HSE06 hybrid DFT predicts that a calcium-for-hafnium substitution neighboring a nitrogen-for-oxygen substitution in monoclinic HfO₂ in P2₁/c, No. 14 (charge 0, spin 1/2, on the O site with 3 Hf at a mean 2.08 Å, about C1 symmetry, nucleus: Hf with 7 O at 2.07 to 2.24 Å and 1 N at 2.28 Å, 2.28 Å from the atom with the most spin) (remark: the isotropic part lacks core polarization) has a ¹⁷⁷Hf A-tensor eigenvalue of smallest magnitude of -8.69 MHz, a hafnium-177 hyperfine interaction tensor eigenvalue with the middle absolute value of -9.29 MHz and a largest-magnitude principal value of the ¹⁷⁷Hf hyperfine tensor of -10.1 MHz.